Computed values

We ran rev-vdW-DF2 on an ordered monolayer of C6H6O (R-OH → RO* + H*, R = phenyl, H* on a surface anion) on bare AlN(10-10) (2.59 molecules per nm², 2 per cell) (remark: this kind of calculation missed its lab check; such changes were mostly too negative) and found that its vacuum level shift ΔE_vac on coating, excluding band bending is -0.83 eV.
When an ordered monolayer of the alkyne C12H5F17 (R-C≡CH → RCC* + ½ H2, R = 1H,1H,2H,2H-perfluorodecyl) on clean RuAl(110) (2-molecule cell, 3.19 molecules/nm²) is calculated with BEEF-vdW on rev-vdW-DF2 geometries (remark: this kind of calculation missed its lab check; r2SCAN+rVV10's magnetism here may be an artefact; such changes were mostly too negative), the ΔWF upon coating is 1.08 eV.
We ran rev-vdW-DF2 on an ordered monolayer of the carboxylic acid C12H25NO2 (R-COOH → RCOO* + ½ H2, R = 11-aminoundecyl) on Cu(100) (clean surface) (1-molecule cell, 3.94 molecules/nm²) (remark: this kind of calculation missed its lab check; such changes were mostly too negative) and found that its ΔWF upon coating is -0.55 eV.
We ran r2SCAN+rVV10 on rev-vdW-DF2 geometries on an ordered monolayer of the sulfonic acid C4H10O3S (R-SO3H → RSO3* + ½ H2, R = butyl) on bare Ni(111) (3.85 molecules per nm², 1 per cell) (remark: this kind of calculation missed its lab check; such changes were mostly too negative) and found that its ΔWF upon coating is -0.41 eV.
We ran rev-vdW-DF2 on an ordered monolayer of the phosphonic acid C6H7O3P (R-PO(OH)2 → RPO3H* + H*, R = phenyl, H* on a surface anion) on bare rutile SnO2(110) (3.11 molecules per nm², 2 per cell) (remark: this kind of calculation missed its lab check; sensitive to the slab's thickness; such changes were mostly too negative; a proton has passed between the heads, so the equation gives their average form) and found that its vacuum level shift ΔE_vac on coating, excluding band bending is -1.78 eV.
When an ordered monolayer of the thiol C18H38S (R-SH → RS* + ½ H2, R = octadecyl) on bare Ti(0001) (5.39 molecules per nm², 2 per cell) is calculated with rev-vdW-DF2 (remark: this kind of calculation missed its lab check; r2SCAN+rVV10's magnetism here may be an artefact; such changes were mostly too negative; without spin, though the layer may be magnetic), the ΔWF upon coating is -2.14 eV.
We ran r2SCAN+rVV10 on rev-vdW-DF2 geometries on an ordered monolayer of C6H6O (R-OH → RO* + H*, R = phenyl, H* on a surface anion) on bare monoclinic WO₃(001) substrate (1-molecule cell, 1.84 molecules/nm²) (remark: this kind of calculation missed its lab check; such changes were mostly too negative; protons moved, so the layer isn't quite the equation's product) and found that its vacuum level shift ΔE_vac on coating, excluding band bending is -0.93 eV.
When an ordered monolayer of the thiol C6H5F9S (R-SH → RS* + ½ H2, R = 1H,1H,2H,2H-perfluorohexyl) on Ru(0001) (clean surface) (2-molecule cell, 3.17 molecules/nm²) is calculated with optB88-vdW on rev-vdW-DF2 geometries (remark: this kind of calculation missed its lab check; such changes were mostly too negative; noisy by about 0.05 eV), the ΔWF upon coating is -0.11 eV.